1. tetragonal F4SrZn (space group No. 88), (101) facet, SrF-terminated, with F beneath, from the bulk band edges: HSE06 conduction band minimum below the vacuum level 0.8 eV
2. tetragonal GaNi2SbTi2 (space group No. 122), (101) facet, terminated by half a layer of Ni, with TiSb, Ni and TiGa beneath, from the bulk band edges: HSE06 conduction band minimum below the vacuum level 3.9 eV
3. SrMo2O2(P2O7)2 (space group P21/c), (001) surface, ending in O over O, P and O, from the bulk band edges: r2SCAN+U conduction band minimum below the vacuum level 5.4 eV
4. cubic ordered In0.75Al0.25P (space group No. 215), (210) facet, P-terminated, with 2 In beneath, from the bulk band edges: HSE06 conduction band minimum below the vacuum level 3.2 eV
5. monoclinic BiGaIn2S6 (space group No. 11), (10-1) facet, terminated by S (out of InS), with In (out of InS) and S beneath, from the bulk band edges: HSE06 conduction band minimum below the vacuum level 4.1 eV
6. tetragonal ordered Mg0.25Zn0.75Se (space group No. 121), (110) facet, Zn2Se2-terminated, with MgZnSe2 beneath, from the bulk band edges: HSE06 conduction band minimum below the vacuum level 3.9 eV
7. BaRu2O6 (space group P-31m), (11-20) surface, ending in 2 O over O, from the bulk band edges: r²SCAN conduction band minimum below the vacuum level 4.6 eV
8. Zn3BeTe4 (space group I-42m), (110) surface, ending in Te over 2 Zn, from the bulk band edges: r2SCAN+rVV10 conduction band minimum below the vacuum level 3.1 eV
9. orthorhombic AsO5Sb (space group No. 19), (010) facet, O-terminated, with OAs, half a layer of O, O, Sb, O and O beneath, from the bulk band edges: r²SCAN conduction band minimum below the vacuum level 8.7 eV
10. tetragonal BBa2N3Sr (space group No. 123), (100) facet, terminated by half a layer of Ba2N, with SrBN2 beneath, from the bulk band edges: HSE06 (remark: The ionisation energy lies outside the usual range, so it may be wrong) conduction band minimum below the vacuum level -0.1 eV
11. monoclinic MgO6V2 (space group No. 15), (110) facet, terminated by O (out of VO), with V (out of VO) and O beneath, from the bulk band edges: r²SCAN conduction band minimum below the vacuum level 5.9 eV
12. Ag2Al2Te3Se (space group C2), (20-1) surface, ending in Te over Al, from the bulk band edges: HSE06 conduction band minimum below the vacuum level 3.8 eV